DFT results

Formula & Symmetry & Functional & Remark & Result \\
\hline
YLaCN$_{2}$O$_{2}$ & P3m1, #156 & r2SCAN & doubtful & harmonic average of the effective mass of holes over crystal directions 2.174 m_0 \\
SbPO$_{4}$ & Cmcm, #63 & r2SCAN & doubtful & harmonic average of the effective mass of holes over crystal directions 0.654 m_0 \\
Cd$_{6}$Se$_{3}$TeS$_{2}$ & P31m, #157 & PBEsol & - & harmonic average of the effective mass of holes over crystal directions 0.233 m_0; G$_{Hill}$ 15.42 GPa; polycrystalline Young's modulus (Hill) 42.16 GPa; max. Γ phonon freq. (computed cell) 274.1 cm⁻¹; Cd$_{2}$SeTe–Cd$_{2}$SeS mixing energy (P3m1 endmembers as reference) -4.215 meV per atom; isotropic Poisson ratio (VRH) 0.367 \\
AlPS2Se2 & C2 & LDA & - & harmonic average of the effective mass of holes over crystal directions 0.656 m_0; G$_{Hill}$ 17.37 GPa; polycrystalline Young's modulus (Hill) 43.32 GPa; isotropic Poisson ratio (VRH) 0.247; longitudinal acoustic velocity (polycrystalline average) 3.891 km/s \\
HgCd$_{2}$Mg$_{3}$S$_{6}$ & P3m1, #156 & optB86b-vdW & - & harmonic average of the effective mass of holes over crystal directions 0.438 m_0 \\
ordered Mg$_{0.4}$Zn$_{0.6}$S$_{0.2}$Se$_{0.8}$ & Cm, #8 & LDA & - & harmonic average of the effective mass of holes over crystal directions 0.342 m_0 \\
NaKRbFrOBr$_{2}$ & Imm2, #44 & rMS-RPBEl & doubtful & harmonic average of the effective mass of holes over crystal directions 3.160 m_0 \\
HgAu$_{2}$GeS$_{2}$Se$_{2}$ & C2, #5 & LDA & - & harmonic average of the effective mass of holes over crystal directions 0.562 m_0 \\